polar orthorhombic (Pca21) ZrO2 with Al on 6.25% of the cation sites and compensating vacancies on 1.56% of the O sites, uniform cation-plane-crossing switching path through Pbcm (oxygen crosses), (001) film, ε_biax = -1%, one quasirandom Zr30Al2O63 cell; LDA (remark: the same calculation in r2SCAN+rVV10 missed its lab check; real films switch at far lower fields); forward-switching intrinsic Ec, from the steepest gradient of the energy–polarization path: 17.0 MV/cm; backward intrinsic coercive field (maximum-slope estimate from the switching path): 13.0 MV/cm
polar orthorhombic (Pca21) HfO2 with Mg on 3.12% of the cation sites and compensating vacancies on 1.56% of the O sites, (111) film at 0% biaxial strain, one quasi-random Hf31MgO63 cell, uniform polarization reversal with oxygen crossing the cation planes, through Pbcm; r2SCAN+rVV10 (remark: this method missed its lab check; real films switch at far lower fields); forward-switching intrinsic Ec, from the steepest gradient of the energy–polarization path: 18.1 MV/cm; backward intrinsic coercive field (maximum-slope estimate from the switching path): 17.3 MV/cm
polar orthorhombic (Pca21) Hf0.5Zr0.5O2 with Ti on 6.25% of the cation sites, uniform cation-plane-crossing switching path through Pbcm (oxygen crosses), (111) film, ε_biax = 0%, one quasirandom Hf15Zr15Ti2O64 cell; LDA (remark: the same calculation in r2SCAN+rVV10 missed its lab check; real films switch at far lower fields); forward-switching intrinsic Ec, from the steepest gradient of the energy–polarization path: 15.7 MV/cm; backward intrinsic coercive field (maximum-slope estimate from the switching path): 16.6 MV/cm
charge-compensated Gd/Ce co-doped polar orthorhombic Hf0.5Zr0.5O2 (Pca2_1) with Gd on 6.25% and Ce on 3.12% of cation sites and vacancies on 1.56% of O sites, zero stress, one Zr15Hf14Gd2CeO63 SQS supercell, coherent switching, oxygen moving across the cation planes, Pbcm pathway; r2SCAN+rVV10 (remark: this method missed its lab check; real films switch at far lower fields); forward-switching intrinsic Ec, from the steepest gradient of the energy–polarization path: 14.9 MV/cm; backward intrinsic coercive field (maximum-slope estimate from the switching path): 20.6 MV/cm
polar orthorhombic (Pca21) ZrO2 with Sc on 3.12% of the cation sites and Ta on 3.12% of the cation sites, σ = 0, one Zr30ScTaO64 SQS supercell, coherent polarization reversal with polar/spacer layer exchange; r2SCAN+rVV10 (remark: this method missed its lab check; another path to the same state is lower; real films switch at far lower fields); forward-switching intrinsic Ec, from the steepest gradient of the energy–polarization path: 15.0 MV/cm; backward intrinsic coercive field (maximum-slope estimate from the switching path): 14.8 MV/cm
polar orthorhombic (Pca21) Hf0.5Zr0.5O2 with Sc on 12.5% of the cation sites and compensating vacancies on 3.12% of the O sites, σ = 0, one Hf14Zr14Sc4O62 SQS supercell, coherent polarization reversal with polar/spacer layer exchange; r2SCAN+rVV10 (remark: this method missed its lab check; real films switch at far lower fields); forward-switching intrinsic Ec, from the steepest gradient of the energy–polarization path: 7.7 MV/cm; backward intrinsic coercive field (maximum-slope estimate from the switching path): 4.3 MV/cm
wurtzite AlN with Ca on 4.17% of the cation sites and Si on 4.17% of the cation sites, stress-free, one quasi-random Al44Ca2Si2N48 cell, uniform polarization reversal through the layered hexagonal structure; r2SCAN+rVV10 (remark: this method missed its lab check; real films switch at far lower fields); forward-switching intrinsic Ec, from the steepest gradient of the energy–polarization path: 33.3 MV/cm; backward intrinsic coercive field (maximum-slope estimate from the switching path): 33.5 MV/cm
polar orthorhombic (Pca21) ZrO2 with Sc on 6.25% of the cation sites and compensating vacancies on 1.56% of the O sites, uniform cation-plane-crossing switching path through Pbcm (oxygen crosses), (001) film, ε_biax = +3%, one quasirandom Zr30Sc2O63 cell; r2SCAN+rVV10 (remark: this method missed its lab check; real films switch at far lower fields); forward-switching intrinsic Ec, from the steepest gradient of the energy–polarization path: 14.2 MV/cm; backward intrinsic coercive field (maximum-slope estimate from the switching path): 13.9 MV/cm